Computed values

1. Sr2ZnSi (P2_1/m): r2SCAN meta-GGA average volume per atom 29.5 A^3/atom